Computed values

With r2SCAN+rVV10, we obtain for the Au (111)/CuAlSe2 (101) interface, fit 3 (remark: this method failed a lab check: work of separation) an ideal work of separation (W_sep) of 0.972 J m-2.
With r2SCAN+rVV10, we obtain for the InP (110)/CaS (100) interface an ideal work of separation (W_sep) of 0.606 J m-2, a shortest film–substrate distance of 2.81 Å and an interfacial dipole energy of 1.56 eV.